DFT results

MnAl in Pm-3m by PBEsol+DMFT -> maximum long-time d-shell magnetic moment in the paramagnetic phase 2.516 Bohr magnetons, largest equal-time local magnetic moment of any d shell 2.934 Bohr magnetons
ordered InSe1.25S0.75 in Cm, Cm order with 52% unlike pairs by HSE06+D3 -> calculated bandgap 1.0 eV
Ga4Al3Sb4As3 in Imm2 by GGA-PBEsol -> lowest zone-center optical phonon frequency (negative if imaginary) 38.87 cm⁻¹
Pb4SbAsBr2 in I-4m2 by PET-OMat-S (machine-learned potential) -> heat of formation -0.4 eV/atom
NiCu3InBi in P3m1 by GGA-PBEsol -> calculated bandgap 0.0 eV
CrAu5 in C2/m, +2% uniaxial strain along [001] by GGA-PBEsol -> DOS within ~0.4 eV of E_F 0.437 states/eV per atom, maximum site-projected spin moment 3.540 Bohr magnetons, strain-induced change in total energy 2.396 meV/atom, longitudinal stress in uniaxial tension (+) or compression (−) 2.411 GPa
BaYbCu2Se2F2 in P4mm by SevenNet-l3i5 (machine-learned potential) (remark: without LO-TO splitting) -> highest Γ-point phonon frequency 275 cm⁻¹
RuTi3Al4 in P4/mmm, on the lattice of RuCu3Al4 by BLYP -> DOS within ~0.2 eV of E_F 0.797 states/eV per atom
Zn6NSbBi2 in Fm-3m by vdW-DF2 -> calculated bandgap 0.0 eV
TiBi2Sb in Cmc21 by GGA-PBEsol -> heat of formation -0.2 eV/atom
Mn2CoPtNi2 in P4mm by r²SCAN -> magnetization M 1.9 μB/atom
gallium monoxide (GaO) in Imm2 by mBJ -> average electron effective mass 0.33 m₀